ωB97M-V//r2SCAN+rVV10 gives the reaction O-[C3H9Si]* + Hf(NMe2)4 → O-Hf(NMe2)3* + [C3H9Si]NMe2 (Hf(NMe2)4 = tetrakis(dimethylamido)hafnium) at a full inhibitor layer of (dimethylamino)trimethylsilane (bound by SiMe3(NMe2) → SiC3H9* + C2H6N*; 0.8 per nm²) on pristine amorphous HfO2 (in-plane cell area 1.19 nm²) (remark: not checked against measurements; one patch of a glass that a learned potential made) a transition-state energy referenced to the reactants at infinite separation of -1.01 eV, a ΔE‡ (from the adsorbed state) of 1.37 eV, a reaction energy before product desorption, relative to the separated reactants of -2.42 eV and a reaction energy from the separated reactants to the separated products of -1.33 eV.